Computed values

Within LDA, Pb4Sn2STe5 [P3m1, No. 156] is found to have a volume of 30.2 Å³/atom.

Within r²SCAN, In3Al2Ga2Sb2As5 [Cm, No. 8] is found to have a volume of 26.8 Å³/atom.